First-principles data

Q: What does HSE06+D3(BJ) give for monoclinic C$_{13}$H$_{10}$N$_{4}$S$_{5}$ (C2, #5) (remark: doubtful)?
A: The directionally averaged hole effective mass (harmonic mean) is 3.563 mₑ.

Q: What does PBEsol give for RbYIn2Br6 (R3)?
A: The directionally averaged hole effective mass (harmonic mean) is 1.042 mₑ.

Q: What does r2SCAN+D3(BJ) give for triclinic C$_{6}$H$_{4}$BrNO$_{2}$ (P$\bar{1}$, #2) (at 1.5 gigapascals)?
A: The directionally averaged hole effective mass (harmonic mean) is 2.548 mₑ.

Q: What does rVV10 give for rhombohedral CAl$_{4}$Cl$_{6}$O (R3m, #160) (remark: doubtful)?
A: The directionally averaged hole effective mass (harmonic mean) is 1.581 mₑ.

Q: What does HLE17 give for 2H-ScCuO$_{2}$ (remark: doubtful)?
A: The directionally averaged hole effective mass (harmonic mean) is 6.416 mₑ.

Q: What does PBEsol give for triclinic C$_{6}$H$_{28}$N$_{6}$S$_{6}$Si$_{2}$ (P$\bar{1}$, #2) (remark: doubtful)?
A: The directionally averaged hole effective mass (harmonic mean) is 5.777 mₑ.

Q: What does r2SCAN give for monoclinic Li$_{2}$BaGeSTeSe$_{2}$ (Cm, #8)?
A: The directionally averaged hole effective mass (harmonic mean) is 0.774 mₑ.

Task: estimate the PBEsol result for tetragonal PbZn$_{4}$Se$_{2}$Te$_{3}$ (I$\bar{4}$m2, #119).
Answer: directionally averaged hole effective mass (harmonic mean) 0.602 mₑ

Q: What does r2SCAN give for monoclinic LiAuH$_{2}$S$_{2}$ (Pm, #6) (at 6 gigapascals)?
A: The directionally averaged hole effective mass (harmonic mean) is 0.329 mₑ.

Q: What does r2SCAN give for ScBN2 (Pmma)?
A: The directionally averaged hole effective mass (harmonic mean) is 0.597 mₑ.

Task: estimate the TASK result for cubic silver tetracyanoborate (P$\bar{4}$3m, #215) (remark: doubtful).
Answer: directionally averaged hole effective mass (harmonic mean) 5.424 mₑ

Task: estimate the r2SCAN result for tetragonal SrPbW$_{2}$O$_{8}$ (I$\bar{4}$, #82) (cell parameters taken from BaSrW$_{2}$O$_{8}$).
Answer: directionally averaged hole effective mass (harmonic mean) 3.010 mₑ